Simulation summary

Crystal; Case; Theory; Remark; Stable charge with the Fermi level at the VBM of amorphous InGaZnO4 [e]
oxygen vacancy with incorporated sulfur near the interface between amorphous SiO2 and the amorphous InGaZnO4 beneath it; a-InGaZnO4 side of interface 1, d = 0.8 Å; HSE06 hybrid DFT; "one site in one model; shallow levels aren't counted; the passivant doesn't stay bonded at the defect; includes a wider rearrangement of the stack; a more oxidized form may be more stable; its depth differs with its charge"; 6